Formula; Space group; Functional; Result; measured
BWO; No. 41; an independent-particle absorption spectrum (r2SCAN, shifted to HSE06's gap); "calculated energy of the absorption threshold above the fundamental gap 0.44 eV; Δn(589 nm) 0.067; index of refraction n for 589 nm light 2.38"; -
V2RhC; No. 194; r2SCAN with the coupling to phonons; electronic specific heat coefficient γ calculated with r2SCAN 10.34 mJ/(mol K²); -
VNi15Al4; P4/mmm; DFT-r2SCAN; cell volume per atom 10.9 Å^3/atom; -
ScCu2; No. 139; DFT-r2SCAN; formation energy -0.24 eV atom⁻¹; -
Zn9Mn3(PO4)8(010); No. 2; r2SCAN+U; surface energy γ 0.59 J/m2; -
strontium metaniobate; No. 62; G0W0 from r2SCAN (with r2SCAN's spin-orbit coupling added); "calculated Eg^dir (G0W0+SOC) 4.77 eV; calculated ΔEg (direct minus fundamental, SOC-corrected G0W0) 0.00 eV"; -
Rb3NaRu2O8; P-3m1; DFT-r2SCAN; formation energy -1.47 eV atom⁻¹; -
BaPt; No. 194; DFT-r2SCAN; "crystallographic density Dx 9.05 g/cc; decomposition energy ΔEd (compound minus competing phases) -43 meV atom⁻¹; atomization energy per atom 4.75 eV atom⁻¹; Fermi-level density of states 0.25 per eV per atom"; -
Rb2P3; No. 69; r2SCAN+rVV10; formation energy -0.56 eV atom⁻¹; -
Pd4Se; No. 114; DFT-r2SCAN; "crystallographic density Dx 10.59 g/cc; decomposition energy ΔEd (compound minus competing phases) -7 meV atom⁻¹; atomization energy per atom 3.95 eV atom⁻¹; Fermi-level density of states 0.45 per eV per atom"; density 10.74 g/cm³ (pycnometry)
Ag2GeO3; P212121; DFT-r2SCAN; "shear modulus G 17 GPa; tensile modulus 49 GPa"; -
MgIrSb; No. 216; G0W0 from r2SCAN; "excited-electron lifetime at 2 eV from one-shot GW 4.9 fs; single-shot GW inelastic MFP of excited electrons at 2 eV 4.8 nm; single-shot GW inelastic MFP of excited electrons at 5 eV 1.6 nm; inelastic lifetime τ of 2 eV holes in the G0W0 approximation 4.5 fs; inelastic scattering length of holes at 2 eV in the G0W0 approximation 1.0 nm"; -